| formula | space group | system | functional | remark | density of states N(E) averaged over approximately EF ± 0.4 eV [states/eV per atom] |
|---|---|---|---|---|---|
| TaNb2WS8 | Pmm2 | phosphorus substituting for sulfur (next to 1 Nb and 2 Ta), 1-in-16 replacement | HSE06 | - | 0.369 |
| Ge3Si11C2 | P1 | B substituting for C (next to 4 Si), 1 in 4 | PBEsol | - | 0.115 |
| La2Pd3AuP4 | P-4m2 | - | HISS | - | 0.242 |
| Pd2Zn3 | R-3m | mercury substituting for zinc (next to 6 Pd and 8 Zn), 1-in-21 replacement | r²SCAN+SOC | doubtful | 0.215 |